First-principles data

At the HSE06 level, the Y_i defect in diamond cubic Si (charge +2, spin 1/2, about C3v symmetry, nucleus: Si with 4 Si at 2.31 to 2.54 Å and 1 Y at 2.55 Å, 2.55 Å from the atom with the most spin) shows an atomic spin population (Voronoi partitioning) of 0.029 electrons, a N_s↑ − N_s↓ in the atom's PAW sphere of 0.011 electrons, a p-orbital spin population in the atom's PAW sphere of -0.003 electrons and a d-orbital spin population in the atom's PAW sphere of 0.006 electrons.